Calculated properties

Formula; Symmetry; Case; Method; Remark; Result
orthorhombic BaZn2Sb2; Pnma; -; r²SCAN+rVV10; -; formation energy -0.7 eV per atom
tetragonal CuIn2AsS2; I-4m2; -; DFT (r2SCAN); -; formation energy -0.5 eV per atom
trigonal Zr9O2N4; P-3c1; -; DFT (PBEsol); -; bulk modulus 204 GPa
triclinic Ag24CrSb7O32; P1; -; DFT (r2SCAN); -; formation energy -0.8 eV per atom
Y2Sc3Pd4Si6; Immm; (013) surface; DFT (r2SCAN); -; surface energy 1.5 J/m²
Ba6SnNb4O18; R-3m; -; hybrid DFT (HSE06); -; volume 14 Å³ per atom
FeB; Cmcm; (111) surface; PET-MAD, on structures that it relaxed and DFT didn't; on (111), next to Fe; "barrier to splitting adsorbed H2 by a learned potential, which relaxed the structures 0.07 eV; transition-state energy for splitting H2 by a learned potential, which relaxed the structures -0.58 eV"
LaHfPt; P4/nmm; -; DFT (r2SCAN); -; net magnetic moment 0.0 μB per atom
tetragonal Y2Sc2O; P4/mmm; (110) facet; r²SCAN+rVV10; -; surface energy 1.3 J/m²
Ba3V2O8; R-3m; -; DFT (r2SCAN); without LO-TO splitting; highest zone-center phonon frequency 872 cm⁻¹
stannite Ag2CdSnS4; -; -; DFT (r2SCAN); -; bulk modulus 58 GPa
orthorhombic Mn3(BO3)2; Pnnm; (011) facet; r²SCAN+U; -; "adsorption energy of H2O on a metal or metalloid ion -0.79 eV; adsorption energy of NH3 on a metal or metalloid ion -0.79 eV; adsorption energy of H2O on a metal or metalloid ion less that of NH3 0.00 eV"
β-CaB4O7; -; -; a calculation of effective masses (r²SCAN on HSE06's structure, without spin-orbit coupling); -; "density-of-states mass of the electrons 2.21 mₑ; density-of-states mass of the holes 7.64 mₑ; mean hole mass 4.23 mₑ; electrons' least distance to the next band, among the states near their edge 0.23 eV; electron mass in the lightest direction 1.52 mₑ; electron mass in the heaviest direction 4.22 mₑ"
hexagonal Ho4Tl5; P6_3/mcm; (11-22) facet; DFT (r2SCAN); -; surface energy 0.9 J/m²
SmHfF7; P21; -; hybrid DFT (HSE06); 4f levels left out; calculated least direct gap 9.31 eV
triclinic PtTe7Se32; P1; -; hybrid DFT (HSE06); -; calculated least direct gap 0.89 eV
monoclinic La28Pd11Pt; Cm; Pt as a dilute alloying solute; DFT (r2SCAN); -; "heat of solution of the dopant -2.82 eV; heat of solution of the dopant at saturation 0.00 eV; change of volume by one atom of the dopant -0.3 Å³; binding energy of the dopant with a vacancy -0.10 eV"
monoclinic MnNiSi2; P2_1; -; r²SCAN+rVV10; -; "density 6.30 g/cm³; energy above competing phases 20 meV/atom; cohesive energy 4.92 eV/atom; states at Fermi level 0.18 per eV per atom"
triclinic Cu2C3S3; P-1; -; r²SCAN+rVV10; -; formation energy 0.0 eV per atom
GdNi7O12; Im-3; double counting: following, kelvin: 600; r²SCAN+DMFT at 600 K; -; magnetic ions' share of the states at the poorer edge of the gap by DMFT, taken as 0 if there is no gap or a wide band sets it 0.00 %
tetragonal ZrTi2Ga4; I4/mmm; (101) facet; learned potential, on a structure that it relaxed and DFT didn't; -; "adsorption energy of H by a learned potential, on a structure that it relaxed and DFT didn't -0.46 eV; adsorption energy of N by a learned potential, on a structure that it relaxed and DFT didn't -1.16 eV; adsorption energy of H less that of N by a learned potential, on a structure that it relaxed and DFT didn't 0.70 eV"
Gd2Tl; P63/mmc; (11-20) surface; DFT (r2SCAN); -; surface energy 0.9 J/m²
rhombohedral ordered Hg0.5Cd0.5Te; R3m; -; r²SCAN+rVV10; -; "density 6.80 g/cm³; energy above competing phases 4 meV/atom; cohesive energy 2.10 eV/atom"
orthorhombic Ca2In2O5; Pnma; -; hybrid DFT (HSE06); -; calculated least direct gap 2.68 eV